When monoclinic Pd4Ni3 (C2/m) is calculated with r2SCAN, from the Fermi surface, the mean plasma energy ħω_p is 5.17 eV.
We ran r2SCAN, for the best-conducting or the mean polarisation on orthorhombic AlPdSm (Pnma) (remark: above a zero of ε1 at 3.13 eV that is too damped to count) and found that its lowest plasmon energy (best-conducting or mean polarization) is 13.92 eV.
We ran r2SCAN meta-GGA on rhombohedral Ti3CrTe6 (R-3) and found that its enthalpy of formation is -0.8 eV per atom.
When cubic BaTiO3 (Pm-3m) is calculated with HSE06 hybrid DFT, the calculated smallest direct gap is 3.33 eV, the mass density is 6.16 g/cm^3 and the signed distance to the hull of all other phases (positive above) is 12 meV/atom. In experiments on BaTiO3 (Pm-3m), the band gap is 3.41 eV (thermal gap from high-temperature equilibrium conductivity (above 600 C), conductivity minimum vs PO2) and the density is 6.02 g/cm³ (cubic).
We ran r2SCAN meta-GGA on trigonal CoCaIO6 (P312) and found that its highest principal lattice thermal conductivity (LTC) at 300 K from an r2SCAN phonon BTE calculation is 18.34 W/m-K.
When arsenopyrite-type RhSb2 is calculated with optB86b-vdW, the mass density is 8.64 g/cm^3, the signed distance to the hull of all other phases (positive above) is -46 meV/atom and the DOS at the Fermi level is 0.04 per eV per atom. Experimentally, it has a density of 8.89 g/cm³ (X-ray density).
We ran r2SCAN meta-GGA on Nb3Fe20B6 (Fm-3m) and found that its enthalpy of formation is -0.2 eV per atom.
We ran r2SCANh, of the electrons alone, at long wavelengths on La3AgO6 (P2/m) and found that its birefringence magnitude is 0.351 and its refractive index (RI) is 2.202.